Compound & Case & Theory & Remark & Thermodynamically stable charge state for E$_F$ at the a-Si$_3$N$_4$ CBM [e] \\
\hline
nitrogen vacancy with Cl added, close to the interface between SiO$_2$ and Si$_3$N$_4$ & d$_{int}$ = 1.1 Å (in a-SiO$_2$, from interface #1) & hybrid DFT (HSE06) & one site in one model; shallow levels aren't counted & 0.00 \\